We ran optB88-vdW on Ca2Cu3AlSn4 (P-4m2) and found that its calculated electronic band gap is 0.00 eV. When Au2CoSn (P4/mmm) is calculated with TM (remark: doubtful: it relaxed to a cell whose proportions differ from the given one's by over 8%), the formation energy per atom is 0.13 eV per atom. When MnFe2Co (I4/mmm) is calculated with HSE06 hybrid DFT (remark: doubtful: it relaxed to a cell whose proportions differ from the given one's by over 8%), the calculated electronic band gap is 0.00 eV. When Ge2Hf3 (P4/mbm) (at 10 GPa) is calculated with HSE06 hybrid DFT, the average volume per atom is 17.7 Å³/atom. We ran rev-vdW-DF2 on Cl4MgMn (P2/m) and found that its average volume per atom is 22.2 Å³/atom. When F6NiPb2 (P-3m1) (on the lattice of Ba2NiF6) is calculated with PBEsol+U, the largest local magnetic moment (spin contribution) is 1.761 μB. We ran CAM-B3LYP on GeSi6Sn (I-4) and found that its calculated electronic band gap is 3.61 eV. When ReS3SeW (P3m1) is calculated with LAK, the DOS within ~0.4 eV of E_F is 0.227 states/eV per atom, the spin polarization P close to the Fermi level is 84.50 % and the largest local magnetic moment (spin contribution) is 1.122 μB. When LuNb2Al4 (I4/mmm) is calculated with MACE-MPA-0 (machine-learned potential), the softest optical mode frequency at q = 0 (negative if unstable) is 73.88 cm-1. We ran DFT (PBEsol) on BaGdIO6 (P312) (remark: doubtful) and found that its directionally averaged hole effective mass (harmonic mean) is 4.258 mₑ. When GeO4Si (P-42_1m) (-0.8% biaxial strain in the (001) plane) is calculated with r2SCAN meta-GGA, the lattice constant a is 4.261 Å, the unit-cell edge length c is 5.586 Å, the theoretical density is 5.394 g/cm^3, the mean nearest-neighbor separation is 1.791 Å, the minimum distance from O to its nearest neighbors is 1.775 Å and the maximum first-shell bond length around oxygen is 1.875 Å. When IrSn (Pm-3m) is calculated with MACE-MPA-0 (machine-learned potential), the ΔE relative to P63/mmc is 341.6 meV/atom. We ran DFT-LDA on CSi4Sn3 (R3m) and found that its DOS within ~0.2 eV of E_F is 0.163 states/eV per atom. When Fe3Ta2V (R-3m) is calculated with SevenNet-0 (machine-learned potential), the elastic tensor component C44 is 41.15 GPa, the Voigt-Reuss-Hill Poisson ratio ν_VRH is 0.364, the longitudinal wave speed c_L in a polycrystal is 4.464 km/s, the transverse sound velocity v_t of the polycrystalline aggregate is 2.062 km/s and the elastic Debye temperature θ_D is 291.4 K. When AsAuSn (C2) is calculated with HSE06 hybrid DFT, the calculated electronic band gap is 0.25 eV. When KNaO6Ta2 (Amm2) is calculated with HSE06@PBE, the calculated direct band gap is 4.199 eV. When CuTa4W5 (P4/mmm) is calculated with r2SCAN meta-GGA, the formation energy per atom is 0.06 eV per atom. When CoHf2 (I4/mcm) is calculated with DFT (PBEsol), the DOS within ~0.2 eV of E_F is 1.049 states/eV per atom. When Ag2Cu2Ni3 (C2/m) is calculated with EAM (force field) (remark: without LO-TO splitting), the top zone-centre optical mode is 258 cm-1. We ran PET-MAD-S 1.6 (machine-learned potential) on Ga8GeO4Si3 (C2) (-1.5% biaxial strain in the (100) plane) and found that its average volume per atom is 16.4 Å³/atom. We ran r2SCAN meta-GGA on Au3Ba2Ga4Pd (P-4m2) and found that its elastic tensor component C33 is 90.34 GPa, its elastic tensor component C44 is 22.03 GPa, its Voigt-Reuss-Hill Poisson ratio ν_VRH is 0.359, its longitudinal wave speed c_L in a polycrystal is 3.252 km/s, its transverse sound velocity v_t of the polycrystalline aggregate is 1.525 km/s and its elastic Debye temperature θ_D is 181.2 K. We ran r2SCAN meta-GGA on CHfSiTi (R3m) and found that its theoretical density is 7.729 g/cm^3, its mean nearest-neighbor separation is 2.316 Å, its lattice constant a is 3.183 Å, its unit-cell edge length c is 19.57 Å and its ⟨d⟩ from the Ti site to its 3 NNs is 2.163 Å. When Ge7Si (P-4m2) (-2.4% biaxial strain in the (001) plane) is calculated with GW (G0W0 from PBE), the calculated direct band gap is 1.004 eV. When Al2BaO6Zr (R32) (on the lattice of BaAl2TiO6) is calculated with HSE06 hybrid DFT, the mean nearest-neighbor separation is 1.984 Å and the ⟨d⟩ from the Zr site to its 3 NNs is 2.041 Å.